Rb2NiH4 (space group I4/mmm) / r²SCAN / calculated Eg^dir 1.61 eV